Computed values

| Compound | Functional | High-frequency dielectric constant ε∞ |
|---|---|---|
| perovskite BaZrS3 | r2SCAN0 | 6.94 |